Computed values

Q: What does HSE06 give for an atomically thin sheet of ScInSb4Se8Br2 (remark: doubtful: it includes the strain energy of another functional's geometry)?
A: The mixing energy relative to isostructural InSb2Se4Br and ScSb2Se4Br sheets is 6.305 meV atom⁻¹.

Task: estimate the PW91 result for the alpha-V2O5 (010) surface (5.8 Å film).
Answer: ionization energy 6.4 eV